{"formula": "otherwise H-covered Si(110)", "case": "band of the bend of SiH bonded to Ge and two Si (2 modes per cell) at the reacting site after the step SiH2Cl* → SiH* + HCl(g) (at two bonded surface atoms (Ge-SiH2Cl and Ge-H)), 1.3 nm² cell", "xc": "GGA-PBEsol", "remark": "not checked against measurements; the product may have lower forms", "integrated IR absorption intensity per cell, polarised along the surface normal [km/mol]": 0.6}
{"formula": "α-cristobalite SiO2(101) with 4.9 single silanols per nm²", "case": "band of the rock of CH3 bonded to N (the highest in wavenumber of 3 such; 3 modes per cell) at the reacting site before the step O-Mo(NMe2)3* → O-MoH(NMe2)2* + MeN=CH2 (earlier: Mo(NMe2)4 binds at O-H and loses NMe2 as HNMe2), 1.6 nm² cell", "xc": "GGA-PBEsol", "remark": "not checked against measurements; rough, from few k-points", "IR intensity per cell summed over both in-plane directions [km/mol]": 8.3}